{"compound": "gaseous Sn(GeH3)Cl3", "system": "name: trichloro(germyl)tin", "method": "ωB97X-D3(BJ)", "tin–germanium distance [Å]": 2.559, "r(Sn-Cl) (center to ligand) [Å]": 2.304, "bond angle ∠(Cl–Sn–Cl) [deg]": 106, "angle subtended at Sn by Cl and Ge [deg]": 113}